DFT results

monoclinic Cu2NiSnO4 (P2/m) | r2SCAN+U | abs(m_spin) on Ni (SOC) 1.69 Bohr magnetons